DFT results

monoclinic gallium oxide, complex of oxygen-site sulfur and gallium-site zinc, charge +3, on the Ga site with 6 O at 1.94 to 2.08 Å and the O site with 4 Ga at 1.87 to 2.07 Å by r²SCAN (remark: such values missed their lab check, which had only other elements) -> initial-state Ga 2p binding-energy shift from the perfect crystal (mean over 2 atoms 2.9 Å from the defect's centre) 1.33 eV, initial-state Ga 2p binding-energy shift from the perfect crystal (one atom 3.2 Å from the defect's centre) 1.35 eV, initial-state Ga 2p binding-energy shift from the perfect crystal (mean over 2 atoms 3.8 Å from the defect's centre) 1.07 eV